Simulation summary

When V3O6(AsO4) (P-4m2) is calculated with r2SCAN+rVV10 and r2SCAN, the mean electronic permittivity is 4.92.
When ZnGeP2 (P-4m2) is calculated with r²SCAN, the mean electronic permittivity is 11.07. Measurements on ZnGeP2 (chalcopyrite, I-42d) find an electronic permittivity of 10.07.